Calculated properties

adsorbate-free Pt(111), surface Pt atom (bonded to 9 Pt, and to C and Ni of the adsorbate; 0.1 Å above the adsorbate-free surface's top heavy atom) beside the adsorbed product of the step Ni(CO)4 → Ni(CO)3* + CO*, coverage = 0.94/nm2
functional: r2SCAN ΔSCF on r2SCAN+rVV10 geometries
remark: its lab check passed, but had no case like this; the program warned about the relaxation's electronic state; the product may have lower forms
Pt 4f7/2 core-level binding energy relative to EF (calibrated against one experimental peak): 71.23 eV
Pt 4f7/2 core-level shift with respect to the substrate line: 0.17 eV
Pt 4f7/2 BE shift from the substrate line (initial-state part only): -0.20 eV
Pt 4f7/2 final-state shift vs. the substrate line: 0.37 eV